Simulation summary

[r2SCAN] Hf6Zr2N (hafnium zirconium nitride) [No. 225]: nearest neighbours (Hf–N) = 2.26 Å, nearest neighbours (Hf–Zr) = 3.19 Å
[r2SCAN] In2Ga [I4/mcm]: nearest neighbours (Ga–Ga) = 2.81 Å, nearest neighbours (In–Ga) = 3.04 Å
[r2SCAN] Hf-Au-Ga compound Hf3Au2Ga4 [No. 12]: nearest neighbours (Ga–Ga) = 2.51 Å, nearest neighbours (Au–Ga) = 2.53 Å, nearest neighbours (Hf–Ga) = 2.88 Å
[r2SCAN] Pm4SmN5 [I4]: nearest neighbours (Sm–N) = 2.49 Å, nearest neighbours (Pm–N) = 2.50 Å
[r2SCAN] Sr2La3PaN6 (strontium lanthanum protactinium nitride) [No. 12]: nearest neighbours (Pa–N) = 2.35 Å, nearest neighbours (La–N) = 2.49 Å, nearest neighbours (Sr–N) = 2.74 Å
[r²SCAN+rVV10] C12H14N4O4 [No. 2]: nearest neighbours (H–N) = 1.02 Å, nearest neighbours (C–H) = 1.08 Å, nearest neighbours (O–N) = 1.23 Å, nearest neighbours (C–N) = 1.29 Å
[r²SCAN+rVV10] C16H14BrNO2 [No. 4]: nearest neighbours (C–H) = 1.08 Å, nearest neighbours (C–O) = 1.20 Å, nearest neighbours (C–N) = 1.33 Å, nearest neighbours (C–C) = 1.39 Å, nearest neighbours (C–Br) = 1.90 Å
[r²SCAN+U] Li2NpO3 (lithium neptunium oxide) [No. 65]: nearest neighbours (Li–O) = 1.89 Å, nearest neighbours (Np–O) = 2.23 Å